Computed values

Crystal, Theory, Remark, Result
Fm-3m Ag(100) on C2/m Al2O3(100), r²SCAN+rVV10, this method failed a lab check: work of separation, work of separation 0.627 J/m2
La2Zr2O7(110)/CsPbCl3(110), r²SCAN+rVV10 with HSE06 band edges, -, VBO (La2Zr2O7 relative to CsPbCl3) -1.55 eV; CBO (La2Zr2O7 relative to CsPbCl3) 2.45 eV
Cr(110)–LaScO3(001) (orthorhombic perovskite structure) interface, r²SCAN+rVV10, this method failed a lab check: a work of adhesion's change between two substrates, "work of separation 2.06 J/m2; min(W_sep, 2γ_metal) 2.06 J/m2; angle of contact 110 °"
monolayer In2Se3-tet stacked on monolayer PtTeSe, HSE06 with r²SCAN's spin-orbit shift, -, calculated band gap E_g of PtTeSe 1.13 eV; calculated band gap E_g of In2Se3-tet 1.50 eV